With r2SCAN-D4//ωB97X-D3(BJ), we obtain for the reactant complex of the gas-phase ligand exchange Rh(EtCp)(CO)2 + AlH3 → RhH(CO)2 + AlH2(EtCp) (multiplicity: singlet) (remark: not checked against measurements) an enthalpy at 298 K relative to the separated reactants of -74.3 kJ/mol. Calculations on PtO(CH$_{2}$CHCH$_{2}$)* → Pt(CH$_{2}$CHCH$_{2}$)* + O* on Pt(111) with harmonic transition-state theory on rev-vdW-DF2 (remark: this method missed its lab check on barriers) yield a log10 of the forward rate constant in s⁻¹ (200 °C) of 12.4, a log10 of the forward rate constant in s⁻¹ (300 °C) of 12.5, a log10 of the forward rate constant in s⁻¹ (400 °C) of 12.5 and a log10 of the backward rate constant in s⁻¹ (300 °C, per site at unit coverages) of 8.3.